First-principles data

Within r²SCAN, the (010) surface of V4Pd [Fmmm] (4.2 Å film) is found to have an average nearest-neighbour interatomic distance of 2.482 Å, a slab thickness d between the centres of the outermost atoms of 2.188 Å and a shortest interatomic distance of 2.397 Å.

The (001) surface of Ir4Rh3 [I4/mmm] (13.3 Å film) was studied in r²SCAN, where its average nearest-neighbour interatomic distance equals 2.672 Å, its slab thickness d between the centres of the outermost atoms equals 11.34 Å and its shortest interatomic distance equals 2.648 Å.

a (110)-oriented RhAg3Zn4 surface [P4/mmm] (4.3 Å film) was studied in r²SCAN, where its average nearest-neighbour interatomic distance equals 2.631 Å, its slab thickness d between the centres of the outermost atoms equals 2.753 Å and its shortest interatomic distance equals 2.553 Å.

a (10-10)-oriented Zr3NiCu2Al3 surface [P-62m] (11.2 Å film) was studied in r²SCAN, where its average nearest-neighbour interatomic distance equals 2.521 Å, its slab thickness d between the centres of the outermost atoms equals 9.863 Å and its shortest interatomic distance equals 2.467 Å.